crystal; symmetry; system; method; result
V2Se8I; I422; ε = +1.5% along [110], all other strain components zero; DFT-PBE; "energy relative to the unstrained cell 0.273 meV/atom; uniaxial stress, positive in tension 0.300 GPa"
4H-SiC; -; (0001) in-plane biaxial strain of +1.5%; DFT-PBE; "energy relative to the unstrained cell 8.237 meV/atom; mean in-plane stress, positive in tension 8.193 GPa"